Computed values

- LaYRh2 [Amm2, orthorhombic]: r2SCAN meta-GGA principal component of the electric field gradient at the lanthanum site 3.02 ×10²¹ V/m², La-site field-gradient asymmetry parameter 0.40, abs(C_Q) for La 15.1 MHz, highest nuclear quadrupole resonance frequency of lanthanum 3.18 MHz, principal component of the electric field gradient at the yttrium site -3.23 ×10²¹ V/m², Y-site field-gradient asymmetry parameter 0.12
- Y2Fe2Rh2IrB4 [Fmmm, orthorhombic]: r2SCAN meta-GGA principal component of the electric field gradient at the boron site 0.83 ×10²¹ V/m², B-site field-gradient asymmetry parameter 0.98, abs(C_Q) for B 0.811 MHz, highest nuclear quadrupole resonance frequency of boron 0.465 MHz
- LiZr3In4 [P4/mmm]: r2SCAN meta-GGA principal component of the electric field gradient at the lithium site 0.02 ×10²¹ V/m²
- Mg2Pd3Zn [Cmmm]: r2SCAN meta-GGA principal component of the electric field gradient at the zinc site -1.85 ×10²¹ V/m², Zn-site field-gradient asymmetry parameter 0.01, abs(C_Q) for Zn 5.47 MHz, highest nuclear quadrupole resonance frequency of zinc 1.64 MHz